{"formula": "diamond cubic silicon", "case": "N–Sn complex (N_{Si}–Sn_{Si}), charge 0, spin 1/2, about C3v symmetry, nucleus: Si with 4 Si at 2.35 to 2.37 Å, 7.63 Å from the atom with the most spin, mean of 3 alike", "xc": "PBEsol on HSE06 geometries", "remark": "rough, as it's sensitive to the k-mesh; the isotropic part lacks core polarization", "isotropic ²⁹Si hyperfine coupling a [MHz]": -12.9, "axial ²⁹Si hyperfine coupling b (A∥ = a + 2b) [MHz]": -0.50}